{"formula": "CaCdSn2O6", "sg": "R3", "xc": "PBEsol", "formation enthalpy [eV per atom]": -1.94}
{"formula": "Pt2GeSi", "sg": "P4mm", "case": "neutral Ge on the Pt site (GePt) (next to 4 Ge and 2 Si), 32-atom supercell, referenced to the pure elements", "xc": "r2SCAN", "remark": "doubtful: it includes the strain energy of another functional's geometry", "E_f [eV]": 4.09}
{"formula": "Ni2B", "sg": "I4/mcm", "case": "Co atom occupying a Ni lattice site (CoNi), 25% Co substitution", "xc": "PBEsol", "length of lattice vector a [Å]": 4.921, "cell length c [Å]": 4.185, "average distance from the dopant site to its 15 nearest neighbors [Å]": 2.437, "ΔV/V (per-atom volumes) [%]": -0.549}
{"formula": "TaTiO4", "sg": "Cmmm", "xc": "LDA", "N(E) within ~0.2 eV of E_F [states/eV per atom]": 0.652, "max. atomic spin moment m_s [μ_B]": 0.000}
{"formula": "BaSrTe2O6", "sg": "Pm", "xc": "LDA", "CBM effective mass [m_e]": 1.49}
{"formula": "Hf4CN3", "sg": "Pm-3m", "xc": "PW91", "remark": "doubtful: it includes the strain energy of another functional's geometry", "formation energy referenced to the Fm-3m phases of HfC and HfN [meV/atom]": -49.37}
{"formula": "Zn2BVAs4", "sg": "I-4", "xc": "PBEsol", "remark": "without LO-TO splitting", "maximum zone-center phonon frequency (no LO-TO splitting) [cm-1]": 565}
{"formula": "matlockite-type LaOCl", "case": "N atom occupying an O lattice site (NO), on 1 of 8 sublattice sites", "xc": "PBE", "total spin magnetic moment of the cell [μ_B]": 0.998, "max. atomic spin moment m_s [μ_B]": 0.501}
{"formula": "BN", "sg": "Fmm2", "case": "sheet, 1 layer", "xc": "LDA", "ionization potential [eV]": 6.13}
{"formula": "half-Heusler ScNiSb (110)", "sg": "F-43m", "case": "t_film = 8.5 Å", "xc": "r2SCAN", "ionization potential [eV]": 3.88}
{"formula": "TaW2 (001)", "sg": "Fmmm", "case": "t_film = 6.8 Å", "xc": "PW91", "remark": "doubtful: it includes the strain energy of another functional's geometry", "surface formation energy [J m-2]": 3.18}
{"formula": "ZrO2", "sg": "C2/m", "xc": "PBE", "length of lattice vector a [Å]": 13.33, "lattice constant b [Å]": 4.007, "cell length c [Å]": 7.101, "∠(a, c) of the conventional cell [°]": 107.1}